Formula & Space group & System & Theory & Result \\
\hline
wurtzite beryllium selenide & - & - & GFN1-xTB (tight binding) & volume 17 Å³/atom \\
Sc$_{2}$O$_{2}$Se & No. 139 & - & HSE06 & calculated direct gap E$_{g}$,dir 3.166 eV \\
Ti$_{4}$MoC$_{5}$ & No. 166 & +0.5% uniaxial strain along [0001] & PET-MAD-S 1.6 (machine-learned potential) & volume 10 Å³/atom \\
MgZnO2 & R-3m & - & PBE & crystal density 5.118 g/cm^3; average nearest-neighbour interatomic distance 2.135 Å; a-axis lattice constant 3.040 Å; unit-cell edge length c 14.80 Å; shortest distance between zinc and a neighbouring atom 2.167 Å \\